First-principles data

Al(CH3CH(CH3)O)Cl adsorbed on Al-terminated γ-TiAl(110) by rev-vdW-DF2 → Al–Cl bond distance in the adsorbate 2.16 Å
Al(C2H5)Cl* on Al/Rh-terminated RhAl(110) by rev-vdW-DF2 → Al–Cl bond distance in the adsorbate 2.31 Å
AlH(CH3)Cl(ads) on Al3Ti(110) with Al termination by rev-vdW-DF2 (remark: some starts fell apart, so it may be short-lived) → Al–Cl bond distance in the adsorbate 2.39 Å, Al–H bond distance in the adsorbate 1.83 Å
Al(C2H5)Cl adsorbed on Al-terminated RuAl(100) by rev-vdW-DF2 → Al–Cl bond distance in the adsorbate 2.31 Å